With DFT (r2SCAN), we obtain for Sn₂Ga₂Ti [#71] a formation enthalpy of -0.2 eV per atom. Calculations on MgTeO3 [Pbca] with r2SCAN+rVV10 yield a formation enthalpy of -1.9 eV per atom. With r2SCAN+U, we obtain for Mn₂Mg₃O₅ [#166] a formation enthalpy of -2.6 eV per atom. With r2SCAN+U+rVV10, we obtain for SnZrNiO₆ [#149] a formation enthalpy of -2.1 eV per atom. Calculations on VO₂F [#1] with DFT (r2SCAN) yield a formation enthalpy of -2.6 eV per atom. With DFT (r2SCAN), we obtain for HfCa₄As₄ [#9] a formation enthalpy of -1.3 eV per atom. With DFT (r2SCAN), we obtain for HfK₂O₃ [#62] a formation enthalpy of -2.7 eV per atom. Calculations on HgAlSiSb3 [C2221] with r2SCAN+rVV10 yield a formation enthalpy of 0.0 eV per atom. Calculations on Ga₃Cr₂Si [#65] with DFT (r2SCAN) yield a formation enthalpy of 0.0 eV per atom. With DFT-PBEsol, we obtain for BaTcO3 [Pm-3m] a formation enthalpy of -2.2 eV per atom. With DFT (r2SCAN), we obtain for AlB [#164] a formation enthalpy of 0.0 eV per atom. Calculations on MoMg₃N₄ [#11] with DFT (r2SCAN) yield a formation enthalpy of -1.0 eV per atom.